First-principles data

formula & space group & functional & result \\
\hline
BaSi$_2$Se$_5$ & Fd$\bar{3}$m & r2SCAN+rVV10 with independent particles and HSE06's gap & polarization-dependent absorption edge shift 0.00 eV; α(589 nm) 0.00 per μm \\
AlSbI & P$\bar{3}$m1 & r2SCAN with independent particles and HSE06's gap & polarization-dependent absorption edge shift 0.57 eV \\